{"formula": "As2Bi2Hf3Ti", "sg": "P-3m1, #164", "case": "ordered P-3m1 structure with 0% unlike-atom pairs", "xc": "PET-MAD-S 1.6 (machine-learned potential)", "energy relative to the ordered P3m1 structure [meV/atom]": 2.239}
{"formula": "FeRh4", "sg": "R-3m, #166", "case": "P = 4 GPa", "xc": "LDA", "net spin moment [μB per atom]": 0.49}
{"formula": "CdCoF5", "sg": "Immm, #71", "case": "[010]–[001] shear strain: +1.2%", "xc": "PBEsol", "near-Fermi-level density of states (DOS, window half-width ≈ 0.2 eV) [states/eV per atom]": 0.679, "highest spin magnetic moment among all atomic sites [μ_B]": 2.975, "strain energy per atom [meV/atom]": 0.039, "shear stress component [GPa]": 0.107}
{"formula": "AlPtZr", "sg": "P-62m, #189", "xc": "r2SCAN", "volume [Å³ per atom]": 17.7}
{"formula": "BiNaO6Sn2", "sg": "C2/m, #12", "xc": "r2SCAN", "volume [Å³ per atom]": 16.3}
{"formula": "CaK2O4Sn", "sg": "P2/m, #10", "xc": "SevenNet-l3i5 (machine-learned potential)", "bulk modulus B_0 [GPa]": 75}
{"formula": "BiF6Rh", "sg": "R-3, #148", "xc": "PBEsol", "volume [Å³ per atom]": 15.0}
{"formula": "AgFePt2", "sg": "P4/mmm, #123", "case": "in the FePt2Zn lattice", "xc": "PBEsol+DMFT", "largest paramagnetic-state d-shell local moment at long times [μ_B]": 2.569, "maximum equal-time d-shell moment [μ_B]": 2.808}
{"formula": "Eu2SeSnTe2", "sg": "Imm2, #44", "xc": "SCAN+rVV10", "highest spin magnetic moment among all atomic sites [μ_B]": 6.649}
{"formula": "Au2GeS2Se2Sr", "sg": "P21212, #18", "case": "ordered P21212 structure with 46% unlike-atom pairs", "xc": "HSE06", "volume [Å³ per atom]": 28.2}
{"formula": "PbRu2S6", "sg": "P-31m, #162", "case": "P = 2 GPa", "xc": "r²SCAN+SOC", "remark": "doubtful: so small a gap may close between the k-points", "theoretical energy band gap [eV]": 0.07}
{"formula": "Cl6Li2Re", "sg": "P-31m, #162", "xc": "rVV10", "remark": "not the ground state; doubtful", "conduction-band effective mass [m_e]": 3.03}